{"formula": "Al7BN8", "sg": "Cm", "case": "Si at an interstitial site (Si_i), an ordered alloy", "xc": "r2SCAN", "remark": "the guest may have taken a host atom's site", "shortest Si–N bond length, q = +4 [Å]": 1.73}